DFT results

Crystal	Symmetry	System	Method	Remark	Result
gas-phase reaction Nb(NMe2)5 → NbH(NMe2)4 + MeN=CH2	-	-	ωB97M-V//PBE0-D3(BJ)	not checked against measurements	ΔH_rxn at 298 K 151.2 kJ mol⁻¹; free energy change ΔG for the reaction at 298 K, 1 bar 89 kJ mol⁻¹; free energy change ΔG for the reaction at 500 K, 1 bar 48 kJ mol⁻¹; free energy change ΔG for the reaction at 700 K, 1 bar 9 kJ mol⁻¹
clean W(110) surface	-	surface W atom (bonded to H and 10 W; level with the adsorbate-free surface's top heavy atom; one of 2 alike) beside reacted MeSH (split into CH3S (on W) and H (on W)), 0.88 nm⁻² coverage	r2SCAN ΔSCF on r2SCAN+rVV10 geometries	its lab check passed, but had no case like this; other products may be lower	W 4f7/2 core-level binding energy relative to E_F (calibrated against one experimental peak) 31.20 eV; W 4f7/2 BE shift from the substrate signal -0.19 eV; W 4f7/2 BE shift from the substrate line (initial-state part only) -0.05 eV; core-hole screening contribution to the W 4f7/2 BE shift relative to the substrate signal -0.14 eV
gas-phase reaction e + SeCl → Se⁺ + Cl + 2e	-	-	B2GP-PLYP-D3(BJ)//ωB97X-D3(BJ)	not checked against measurements	thermodynamic threshold energy at 0 K 12.24 eV
aqueous cleavage of the Si-Sb bond of SiH2(OH)-SbH2 (a cluster model of antimony-doped silicon) by F⁻	-	associative pathway, 3 additional explicit waters, etchant concentration 1 mol/L	ωB97M-V/C-PCM//B3LYP-D4	this method missed its lab check	Gibbs free energy of activation ΔG‡ at 25 °C for the greatest climb from the reactants or any previously reached minimum 36.2 kJ mol⁻¹; per-bond log10 TST rate (rate in s⁻¹) for 1 M etchant at T = 25 °C 6.4
dried amorphous SiO₂ surface exposing strained Si sites (free OH density 1.4 nm⁻²)	-	GeCl4 adsorbed, A = 1.45 nm² per cell	transition-state theory on rev-vdW-DF2//r2SCAN+rVV10	not checked against measurements; one patch of a glass that a learned potential made; the slab has a lower form	molecular desorption activation energy from the local Arrhenius slope at 250 °C 0.37 eV; log10(k_des/s⁻¹) for molecular desorption at 150 °C 11.5; log10(k_des/s⁻¹) for molecular desorption at 250 °C 12.4; log10(k_des/s⁻¹) for molecular desorption at 350 °C 12.9
Ba₅Ga₅Sn	P-6m2	r2SCAN-optimized geometry	PBEsol + Boltzmann transport with a constant mean free path	the same calculation in r2SCAN missed its lab check; may not be converged	apparent carrier concentration from the magnitude of the mean Hall coefficient at 295 K 0.583 ×10²² cm⁻³; carrier Hall mobility normalised to a mean free path of 1 nm at 295 K 2.85 cm²/(V s)
GaN	P63mc	wurtzite structure, in biaxial tension in (10-10), equal strains in the plane, free along its normal	RPBE	-	average in-plane true stress at 12% biaxial strain 25.5 GPa
the gas-phase ion-pair formation e⁻ + GeH2F2 → GeH2F⁺ + F⁻ + e⁻	-	-	PBE0-D3(BJ)//ωB97X-D3(BJ)	not checked against measurements	thermodynamic threshold energy at 0 K 10.43 eV
cation–anion co-doped tetragonal HfO₂ (P42/nmc) with Sc on 6.25% of cation sites and F on 3.12% of anion sites	-	fully relaxed Hf₃₀Sc₂O₆₂F₂ supercell, one special quasi-random structure	r2SCAN	not checked against measurements	smallest pseudocubic lattice constant 5.064 Å; intermediate pseudocubic lattice parameter 5.068 Å; largest of the three pseudocubic cell lengths 5.206 Å
C	Fd-3m	Ag at an interstitial site, at the chemical-potential limit giving the lowest formation energy, Δμ(Ag) = 0 eV (elemental reference)	r2SCAN with HSE06 band edges	a lower state may be missing; not converged with the cell's size; an unsure finite-size correction; not checked against measurements	E_form at the VBM (q = +2) 23.27 eV
beta-Ga₂O₃	-	P at the Ga position, orientational average, q = +2 defects at 1x10^20 cm^-3 on fourfold (tetrahedral) Ga sites, ignoring scattering from mobile carriers	HSE06 (partly with r2SCAN force constants) + T-matrix and Boltzmann transport	the same calculation in r2SCAN missed its lab check on dopants that give free carriers; the defect's scattering is probably a little low	lattice thermal conductivity at room temperature with defect scattering from force-constant changes only 13.6 W/m-K
CrB-type SrSi	Cmcm	r²SCAN geometry, c < a < b setting	HSE06 + Boltzmann transport with a constant relaxation time	the same calculation in r2SCAN missed its lab check on Hall coefficients for a constant mean free path; the mean Hall coefficient's sign depends on the scattering that is assumed; so anisotropic that a polycrystal's value can lie far from the mean	normal Hall coefficient at 295 K (low field along a, negative for n-type conduction) -14.0 ×10⁻¹⁰ m³/C; ordinary Hall coefficient R_0 at 295 K in a weak field parallel to b (negative for electron-like carriers) 38.5 ×10⁻¹⁰ m³/C; weak-field ordinary Hall constant at 295 K for a c-axis field (positive if hole-like) 10.2 ×10⁻¹⁰ m³/C; ordinary R_H at 295 K (low-field limit, directional average, negative if electron-like) 11.6 ×10⁻¹⁰ m³/C
clean Ru(0001) surface	-	trihydrido(trimethylamine)aluminium adsorbed, A = 1.01 nm² per cell	optB88-vdW//r2SCAN+rVV10	not checked against measurements	E_ads of the molecule (negative = bound) -3.89 eV
the reactant complex of the gas-phase addition WO2Cl2 + N2H4 → WO(NH2NH)(OH)Cl2	-	singlet	ωB97X-D3(BJ)	-	ΔS with respect to the free reactants at 298 K and 1 bar -168.0 J/(mol K); Hirshfeld partial charge summed over the first reactant's atoms -0.32 e
the aqueous cleavage of the Ge-S bond of Ge(OH)3-SGeH3 (a cluster model of sulfur-passivated germanium) by H2O2 (keeping its O-O bond)	-	3 further explicit waters, etchant at 1 mol/L, an alternative to the lowest path found, associative path	PBE0-D3(BJ)/SMD//B3LYP-D4	this method missed its lab check	Gibbs free energy of activation ΔG‡ at 25 °C for the greatest climb from the reactants or any previously reached minimum 96.8 kJ mol⁻¹
O vacancy occupied by a single H atom in amorphous In-Ga-Zn-O (In:Ga:Zn = 3:2:1)	-	0 charge state, H–Ga and H–In bond lengths 1.63 and 1.84 Å, shortest H···O distance 2.34 Å	r2SCAN	a learned potential made the glass	Bader charge of H -0.47 e
the gas-phase ion-pair formation e⁻ + Rh(acac)3 → Rh(acac)2⁺ + acac⁻ + e⁻	-	acac: acetylacetonato	PBE0-D3(BJ)//ωB97X-D3(BJ)	not checked against measurements; a ground state's spin is unsure	thermodynamic threshold energy at 0 K 7.51 eV
atomic H adsorbed on bare Cu(111)	-	coverage 1.14 per nm²	vdW-DF2	the same calculation in r2SCAN+rVV10 missed its lab check	adsorption energy, negative when adsorption is favourable -2.37 eV; adsorption energy referenced to half a gas-phase H₂ molecule 0.08 eV
the gas-phase dissociation C2F5COF⁻ → CF2CF2CFO + F⁻	-	parent molecule: pentafluoropropionyl fluoride	ωB97M-V//ωB97X-D3(BJ)	not checked against measurements	0 K dissociation energy 2.66 eV
amorphous InGaZnO₄ surface at a coverage of 6.9 OH per nm²	-	Si atom (bonded to 3 Cl and Si, and to 2 O of the surface) of intact adsorbed Si2Cl6, 0.86 nm⁻² coverage	HSE06 ΔSCF on r2SCAN+rVV10 geometries	not checked against measurements; one small patch, and a learned potential made the glass; the surface is metastable, as it has a lower form; at best metastable, as a reacted form is lower; a bond of the surface opens	Si 2p3/2 XPS chemical shift referenced to the Si atom bonded to Si and 3 Cl in the free Si₂Cl₆ molecule -1.71 eV
rock salt Al0.75Sc0.25N with Ga on 25% of the cation sites	-	stress-free, one quasi-random Al24Sc12Ga12N48 cell	r2SCAN+rVV10	-	lattice parameter a 4.211 Å
H_i near the amorphous SiO₂/amorphous InGaZnO₄ interface, model 2	-	on the a-InGaZnO₄ side, 0.1 Å from interface 1, bonds: 1 O at charge +1, 1 In and 1 Zn at charge -1	TASK	one site in one model; the glass itself may hold the carrier; the same calculation in HSE06 missed its lab check	(+1/-1) charge transition level above the VBM of amorphous InGaZnO₄ 2.33 eV
hexagonal Cu₃P	-	r2SCAN-optimized geometry	r2SCAN + Boltzmann transport with a constant relaxation time	this method missed its lab check on Hall coefficients for a constant mean free path; a component's sign depends on the scattering that is assumed	normal Hall coefficient at 295 K (low field along a, negative for n-type conduction) -8.53 ×10⁻¹⁰ m³/C; weak-field ordinary Hall constant at 295 K for a c-axis field (positive if hole-like) 56.1 ×10⁻¹⁰ m³/C; ordinary R_H at 295 K (low-field limit, directional average, negative if electron-like) 13.0 ×10⁻¹⁰ m³/C
bare RuAl(110)	-	O atom (in CO; bonded to C) of reacted tricarbonyl(2,3-dimethylbutadiene)ruthenium (split into C8H10O2Ru (on Al and Ru) and CO (on Ru)), coverage 1.00 per nm²	r2SCAN ΔSCF on r2SCAN+rVV10 geometries	its lab check passed, but had no case like this; other products may be lower	O 1s core-level binding energy relative to E_F (calibrated against one experimental peak) 530.69 eV